Simulation summary

| crystal | space group | functional | result |
|---|---|---|---|
| double perovskite IrCuLa2O6 | #2 | r²SCAN | 45 component of the elastic stiffness tensor in Voigt notation 0.7 GPa; 46 component of the elastic stiffness tensor in Voigt notation -5.5 GPa; 56 component of the elastic stiffness tensor in Voigt notation -1.4 GPa |
| nickel palladium selenide (Ni5PdSe12) | #12 | r2SCAN+rVV10 | average Bader charge of Ni 0.49 e; average Bader charge of Pd 0.28 e; average Bader charge of Se -0.23 e |
| K3SbO3 | #198 | r2SCAN+SOC | spin-orbit-induced spin splitting in the valence band 2 meV; conduction-band spin splitting 23 meV |
| potassium palladium antimonide (K2PdSb2) | #63 | r2SCAN+rVV10 | distance to the convex hull 0.0 meV per atom; cohesive energy per atom 2.95 eV atom⁻¹; ρ 4.44 g/cm^3; formation energy with SOC -0.569 eV atom⁻¹ |